Calculated properties

* HgZn2SSe2 (Cm), (010) surface, 4.0 Å film: WC theoretical band gap 2.31 eV
* TiHf2TaSe8 (P2/m), Cl substituting for Se (site 2 of 4), 1 in 16: optB88-vdW (remark: doubtful: a reported test of magnetic order or of stability may not show what is said of it) density of states within about 0.4 eV of the Fermi level 0.335 states/eV per atom
* Zn6SSe2Te3 (Cm), neutral Zn interstitial, 24-atom cell, from the pure elements: r2SCAN meta-GGA formation energy 2.27 eV
* Ag3BaIn4 (P4/mmm): HSE12s density of states within about 0.4 eV of the Fermi level 0.404 states/eV per atom
* LaAu2AgAl2 (P-3m1), (11-20) surface, 11.0 Å film: r2SCAN+SOC (remark: doubtful: it includes the strain energy of another functional's geometry) surface energy 1.15 J/m²
* Pd12SbSc3 (P4/mmm), neutral Sc vacancy (V_Sc) (site 1 of 2), simulation box of 32 atoms: DFT (PBEsol) density of states within about 0.4 eV of the Fermi level 0.664 states/eV per atom
* Fe8Si (110) (I4/mmm), t_film = 10.3 Å: DFT (PBEsol) density of states within about 0.2 eV of the Fermi level 1.096 states/eV per atom, spin polarisation near the Fermi level -21.00 %, largest spin moment on one atom 2.565 μB
* O2PbPd (Imma), neutral Pb vacancy (V_Pb), vs. pure elements, 32 atoms/cell: r2SCAN+rVV10 formation energy 3.71 eV
* AlLa2Pt (R3m), Sn incorporated on the Al sublattice (Sn_Al), 1 in every 8 substituted: DFT (PBEsol) substitution energy -0.30 eV
* Cu4GaTe5 (R3m): HSE06 hybrid DFT density of states within about 0.2 eV of the Fermi level 0.476 states/eV per atom
* TiFe2Rh (F-43m): DFT (PBEsol) elastic constant C12 165.3 GPa, elastic constant C44 99.02 GPa, largest spin moment on one atom 2.883 μB, Poisson's ratio (Hill average) 0.320, longitudinal speed of sound in a polycrystal 6.206 km/s, transverse speed of sound in a polycrystal 3.192 km/s
* Ta5W2 (R-3m), neutral W-on-Ta antisite (W_Ta) (next to 7 Ta and 1 W), simulation box of 28 atoms: HSE06 hybrid DFT density of states within about 0.4 eV of the Fermi level 0.717 states/eV per atom
* AgF4Sc (P2_1/c): HSE06 hybrid DFT theoretical smallest direct gap 4.405 eV
* BaNiSn2 (11-20) (R-3m), t_film = 8.7 Å: PET-OMat-S (machine-learned potential) surface energy 0.58 J/m²
* HgZnS2 (Pm): HSE06 hybrid DFT theoretical widest gap near the Fermi level 1.397 eV, theoretical gap between filled and empty levels 1.397 eV
* Pt4Ru5 (110) (I4/mmm), t_film = 11.5 Å: DFT-LDA (remark: doubtful: it includes the strain energy of another functional's geometry) surface energy 2.66 J/m²
* CdMgSe2 (Pmc2_1), Zn incorporated on the Cd sublattice (Zn_Cd), 1 in every 8 substituted: r2SCAN+rVV10 (remark: doubtful: it includes the strain energy of another functional's geometry) substitution energy -0.11 eV
* AlNTi (100) (I-4m2), t_film = 8.3 Å: HSE06 hybrid DFT theoretical band gap 0.00 eV
* BBaRh (P4/nmm), Ag incorporated on the Rh sublattice (Ag_Rh), 1 in every 8 substituted: r2SCAN+SOC density of states within about 0.4 eV of the Fermi level 0.605 states/eV per atom
* N6Nb3TiZr2 (P3m1), S incorporated on the N sublattice (S_N) (site 3 of 6), 1 in every 24 substituted: r2SCAN meta-GGA substitution energy 2.90 eV
* Ag2S6TeV3 (10-10) (P-62m), t_film = 9.4 Å: DFT-LDA work function 4.90 eV
* Ba2LaO6Ta (R-3), Re incorporated on the Ta sublattice (Re_Ta), 1 in every 4 substituted: r2SCAN+D3(BJ)-ATM net spin moment of the cell 2 μB, largest spin moment on one atom 1.074 μB
* beta-Al2O5Ti (Cmcm), Se incorporated on the Al sublattice (Se_Al), 1 in every 12 substituted: r2SCAN meta-GGA substitution energy 9.76 eV
* HoMn2Si2 (I4/mmm): SCAN+rVV10 magnetic moment 1.67 μB per atom; vs expt.: saturation moment per atom = 1.33 μB (ThCr2Si2 type, powder, 4.2 K, at 20 kOe, Faraday method)
* BiBrMgS2 (100) (C2/m), t_film = 6.3 Å: HSE06 hybrid DFT electron affinity 3.77 eV
* BiIr2O6 (11-20) (P-31m), t_film = 5.3 Å: DFT (PBEsol) (remark: not the ground state; doubtful) work function 5.61 eV
* C4GeSi4Sn (I-4), Pb incorporated on the Ge sublattice (Pb_Ge), 1 in every 4 substituted: r2SCAN meta-GGA lattice constant a 7.469 Å, lattice constant c 4.792 Å, mean distance from the doped site to its 4 nearest neighbours 2.429 Å, change in volume per atom 1.858 %
* Ni8Sb (I4/mmm): PBEsol+SOC magnetic moment 0.20 μB per atom
* CCr2Ga (R3m): PET-OMat-S (machine-learned potential) volume 11.2 Å³ per atom
* AgCu2Ni (R3m): MACE-MPA-0 (machine-learned potential) (remark: without LO-TO splitting) highest zone-center phonon 240 cm⁻¹
* Au4CuInSn6 (P1), neutral Sn vacancy (V_Sn) (next to 3 Au and 1 Cu), simulation box of 24 atoms: DFT (PBEsol) density of states within about 0.4 eV of the Fermi level 0.411 states/eV per atom
* ZrS2I2 (P-1): SevenNet-l3i5+D3(BJ) (machine-learned potential) volume 28.9 Å³ per atom